With r²SCAN with semicore states, we obtain for an O atom (bonded to 4 Zn at 1.96 to 2.03 Å) in gallium zinc oxide (amorphous, 1 Ga per 5 Zn) (melt-quench model no. 5, without defects) (remark: such values missed their lab check; a learned potential made the glass) a ¹⁷O QCC (C_Q) of -1.70 MHz.

With r2SCAN, we obtain for an O atom (bonded to 4 In; 2.76 Å from the defect) at interstitial H (charge -1; as H on metal; nearest metals Zn at 1.7 Å, In at 1.9 Å, In at 2.3 Å, In at 3.1 Å and In at 3.4 Å) in amorphous In-Zn oxide (In:Zn = 5:1) (remark: such values missed their lab check; a learned potential made the glass; usually not the lowest form at this charge) a ¹⁷O QCC (C_Q) of -1.06 MHz and an electric field gradient asymmetry parameter of 0.19.